Task: estimate the r2SCAN meta-GGA result for SrZnPu2N4 in Cmcm.
Answer: total magnetic moment per atom 1.0 μB/atom

Task: estimate the r2SCAN meta-GGA result for Ba5Sr2 in C2/m.
Answer: total magnetic moment per atom 0.0 μB/atom

Q: What does r2SCAN meta-GGA give for La3CoGa2 in C2/c?
A: The total magnetic moment per atom is 0.0 μB/atom.

Task: estimate the r2SCAN meta-GGA result for Y8CuGa2 in C2/m.
Answer: total magnetic moment per atom 0.0 μB/atom

Q: What does r2SCAN meta-GGA give for Y3Cu3Al in C2/m?
A: The total magnetic moment per atom is 0.0 μB/atom.

Q: What does r2SCAN+U give for SrV6O11 in P21/m?
A: The total magnetic moment per atom is 0.3 μB/atom.

Task: estimate the r2SCAN+rVV10 result for RbCe2Se6 in Immm.
Answer: total magnetic moment per atom 0.1 μB/atom

Q: What does r2SCAN meta-GGA give for Y4N2S in C2/m?
A: The total magnetic moment per atom is 0.0 μB/atom.

Task: estimate the r2SCAN meta-GGA result for Co3CrS4 in Cm.
Answer: total magnetic moment per atom 0.0 μB/atom

Task: estimate the r2SCAN+rVV10 result for Sr3Ca2P3 in P63/mcm.
Answer: total magnetic moment per atom 0.0 μB/atom

Q: What does r2SCAN meta-GGA give for Cr3Ni4Rh4 in Immm?
A: The total magnetic moment per atom is 0.2 μB/atom.

Q: What does r2SCAN meta-GGA give for Ce(BH4)3 in Fm-3c?
A: The total magnetic moment per atom is 0.0 μB/atom.